MgGa2SeSTe2 in P1, No. 1 was studied in MACE-MPA-0 (machine-learned potential), where its speed of sound (shear waves, polycrystal) equals 1.938 km/s and its Debye temperature from elastic constants equals 209.1 K.
Hf5ZrRh4Cu2 in I4/mmm, No. 139 was studied in PET-MAD-S 1.6 (machine-learned potential), where its speed of sound (shear waves, polycrystal) equals 1.544 km/s and its Debye temperature from elastic constants equals 201.7 K.
Within PBEsol, NbNi8 in I4/mmm, No. 139 is found to have a speed of sound (shear waves, polycrystal) of 3.159 km/s and a Debye temperature from elastic constants of 473.2 K.
Within PET-MAD-S 1.6 (machine-learned potential), Mg2ZnCd3Se3Te3 in Cm, No. 8 is found to have a speed of sound (shear waves, polycrystal) of 1.851 km/s and a Debye temperature from elastic constants of 198.6 K.